Calculated properties

antipolar Pbca phase of HfO2 with 50% of the cations replaced by Zr, layer by layer, in adjacent cation planes normal to the b axis of the ferroelectric phase, unstrained Hf16Zr16O64 supercell / r2SCAN+rVV10 (remark: not checked against measurements) / total energy difference with respect to the polar Pca2_1 polymorph: -16.6 meV per formula unit
P21/c Hf0.5Zr0.5O2 with 12.5% of the cations replaced by Al, charge-balanced by O vacancies at 3.12% site concentration, fully relaxed, single Hf14Zr14Al4O62 SQS / r2SCAN+rVV10 (remark: not checked against measurements; the polar phase is strongly distorted; a more distorted form of the stress-free polar phase is lower) / total energy difference with respect to the polar Pca2_1 polymorph: -49.4 meV per formula unit
m-ZrO2 (space group P21/c) with substitutional La at 6.25% and Y at 6.25% of cation sites plus charge-compensating vacancies at 3.12% of O sites, fully relaxed, single Zr28La2Y2O62 SQS / r2SCAN+rVV10 (remark: not checked against measurements; the polar phase is strongly distorted) / total energy difference with respect to the polar Pca2_1 polymorph: -3.6 meV per formula unit
tetragonal (P42/nmc) Hf0.25Zr0.75O2 with uncompensated O vacancies on 3.12% of the O sites, fully relaxed, single Zr24Hf8O62 SQS / r2SCAN (remark: the same calculation in r2SCAN+rVV10 missed its lab check) / total energy difference with respect to the polar Pca2_1 polymorph: 34.5 meV per formula unit
antipolar orthorhombic (Pbca) HfO2 with Ni on 9.38% of the cation sites and compensating vacancies on 4.69% of the O sites, stress-free, one quasi-random Hf29Ni3O61 cell / HSE06 on r2SCAN+rVV10 geometries (remark: not checked against measurements; an electronic state is unsure) / total energy difference with respect to the polar Pca2_1 polymorph: -8.2 meV per formula unit
tetragonal (P42/nmc) Hf0.5Zr0.5O2 doped with Y on 6.25% of the cation sites, with compensating vacancies on 1.56% and uncompensated vacancies on 3.12% of the O sites, fully relaxed, single Hf15Zr15Y2O61 SQS / r2SCAN+rVV10 (remark: this method missed its lab check) / total energy difference with respect to the polar Pca2_1 polymorph: 4.1 meV per formula unit
antipolar o-Hf0.5Zr0.5O2 (Pbca) with 6.25% Pb cation substitution compensated by 3.12% vacancies on the O sublattice, fully relaxed, single Hf15Zr15Pb2O62 SQS / r2SCAN (remark: not checked against measurements) / total energy difference with respect to the polar Pca2_1 polymorph: -13.4 meV per formula unit
tetragonal (P42/nmc) Hf0.5Zr0.5O2 with Y on 3.12% of the cation sites, Sc on 3.12% of the cation sites and compensating vacancies on 1.56% of the O sites, stress-free, one quasi-random Hf15Zr15YScO63 cell / r2SCAN (remark: the same calculation in r2SCAN+rVV10 missed its lab check; the tetragonal cell has distorted in this method) / total energy difference with respect to the polar Pca2_1 polymorph: 25.8 meV per formula unit
charge-compensated Sc-doped HfO2, space group Pbcn (No. 60), 6.25% cation-site doping, 1.56% of O sites vacant, fully relaxed, single Hf30Sc2O63 SQS / PBEsol (remark: not checked against measurements) / total energy difference with respect to the polar Pca2_1 polymorph: 78.3 meV per formula unit
tetragonal P42/nmc HfO2 co-doped with Al on 12.5% of cation sites and F on 6.25% of anion sites, fully relaxed, single Hf28Al4O60F4 SQS / PBEsol (remark: the same calculation in r2SCAN+rVV10 missed its lab check; a more distorted form of the stress-free polar phase is lower; the tetragonal cell is distorted, and is tetragonal only on average) / total energy difference with respect to the polar Pca2_1 polymorph: -14.0 meV per formula unit
m-ZrO2 (space group P21/c) with uncompensated oxygen vacancies at 1.56% of oxygen sites, unstrained Zr32O63 supercell / r2SCAN (remark: not checked against measurements) / total energy difference with respect to the polar Pca2_1 polymorph: -44.3 meV per formula unit
antipolar o-Hf0.5Zr0.5O2 (Pbca) with 12.5% Nd cation substitution compensated by 3.12% vacancies on the O sublattice, fully relaxed, single Hf14Zr14Nd4O62 SQS / r2SCAN+rVV10 (remark: not checked against measurements) / total energy difference with respect to the polar Pca2_1 polymorph: -1.6 meV per formula unit
lutetium and tantalum co-doped HfO2, antipolar orthorhombic phase (Pbca), at 3.12% and 3.12% of cation sites, respectively, fully relaxed, single Hf30LuTaO64 SQS / HSE06 on r2SCAN+rVV10 geometries (remark: not checked against measurements) / total energy difference with respect to the polar Pca2_1 polymorph: -13.4 meV per formula unit
P42/nmc tetragonal Hf0.5Zr0.5O2 containing 6.25% yttrium and 6.25% tantalum on the metal sites, fully relaxed, single Hf14Zr14Y2Ta2O64 SQS / r2SCAN (remark: the same calculation in r2SCAN+rVV10 missed its lab check) / total energy difference with respect to the polar Pca2_1 polymorph: 38.6 meV per formula unit
antipolar Pbca ZrO2 co-doped with 6.25% Al and 6.25% Ga on the cation sublattice and charge-compensated by 3.12% vacancies on the O sublattice, fully relaxed, single Zr28Al2Ga2O62 SQS / HSE06 on r2SCAN+rVV10 geometries (remark: not checked against measurements; the polar phase is strongly distorted) / total energy difference with respect to the polar Pca2_1 polymorph: 38.5 meV per formula unit
antipolar orthorhombic (Pbca) HfO2 with Be on 6.25% of the cation sites and compensating vacancies on 3.12% of the O sites, stress-free, one quasi-random Hf30Be2O62 cell / LDA (remark: not checked against measurements) / total energy difference with respect to the polar Pca2_1 polymorph: -2.9 meV per formula unit
m-Hf0.5Zr0.5O2 (space group P21/c) with substitutional La at 6.25% and Ge at 3.12% of cation sites plus charge-compensating vacancies at 1.56% of O sites, fully relaxed, single Zr15Hf14La2GeO63 SQS / PBEsol (remark: not checked against measurements) / total energy difference with respect to the polar Pca2_1 polymorph: -30.6 meV per formula unit
antipolar Pbca HfO2 co-doped with 12.5% Al and 6.25% Ge on the cation sublattice and charge-compensated by 3.12% vacancies on the O sublattice, fully relaxed, single Hf26Al4Ge2O62 SQS / LDA (remark: not checked against measurements; the polar phase is strongly distorted) / total energy difference with respect to the polar Pca2_1 polymorph: -0.2 meV per formula unit
tetragonal (P42/nmc) Hf0.75Zr0.25O2 with uncompensated vacancies on 1.56% of the O sites, stress-free, one quasi-random Hf24Zr8O63 cell / PBEsol (remark: the same calculation in r2SCAN+rVV10 missed its lab check) / total energy difference with respect to the polar Pca2_1 polymorph: 60.7 meV per formula unit
antipolar orthorhombic HfO2 (Pbca) with 3.12% of the cations replaced by V and 1.56% of the anions by N, fully relaxed, single Hf31VO63N SQS / r2SCAN+rVV10 (remark: not checked against measurements) / total energy difference with respect to the polar Pca2_1 polymorph: -16.5 meV per formula unit
non-polar orthorhombic Hf0.25Zr0.75O2 (space group Pbcn) doped with 3.12 cat.% Ce, fully relaxed, single Zr24Hf7CeO64 SQS / r2SCAN (remark: not checked against measurements) / total energy difference with respect to the polar Pca2_1 polymorph: 59.9 meV per formula unit
monoclinic (P21/c) ZrO2 with Ga on 3.12% of the cation sites and F on 1.56% of the anion sites, stress-free, one quasi-random Zr31GaO63F cell / r2SCAN (remark: not checked against measurements) / total energy difference with respect to the polar Pca2_1 polymorph: -48.8 meV per formula unit
P42/nmc-phase Hf0.5Zr0.5O2 whose cation sites are 6.25% Ga and whose O sites are 1.56% vacant, the vacancies compensating the dopant, fully relaxed, single Hf15Zr15Ga2O63 SQS / PBEsol (remark: the same calculation in r2SCAN+rVV10 missed its lab check) / total energy difference with respect to the polar Pca2_1 polymorph: 12.6 meV per formula unit
m-Hf0.5Zr0.5O2 (space group P21/c) with substitutional V at 12.5% of cation sites and N at 6.25% of anion sites, fully relaxed, single Hf14Zr14V4O60N4 SQS / r2SCAN+rVV10 (remark: not checked against measurements) / total energy difference with respect to the polar Pca2_1 polymorph: -24.7 meV per formula unit